Pt2RbS3 [R-3m, #166] / r2SCAN meta-GGA / 1D u_rms(Rb) at 0 K: 0.060 Å / 1D u_rms(Pt) at 0 K: 0.032 Å / 1D u_rms(S) at 0 K: 0.048 Å
K4UO2(PO4)2 [P42/nmc] / r2SCAN meta-GGA / 1D u_rms(K) at 0 K: 0.065 Å / 1D u_rms(U) at 0 K: 0.028 Å / 1D u_rms(P) at 0 K: 0.046 Å / 1D u_rms(O) at 0 K: 0.070 Å
AlMgRhTi [F-43m, #216] / r2SCAN meta-GGA / 1D u_rms(Mg) at 0 K: 0.054 Å / 1D u_rms(Ti) at 0 K: 0.041 Å / 1D u_rms(Rh) at 0 K: 0.036 Å / 1D u_rms(Al) at 0 K: 0.050 Å
BCrO4Sn [Pnma, #62] / r²SCAN+U / 1D u_rms(Cr) at 0 K: 0.036 Å / 1D u_rms(Sn) at 0 K: 0.036 Å / 1D u_rms(B) at 0 K: 0.051 Å / 1D u_rms(O) at 0 K: 0.054 Å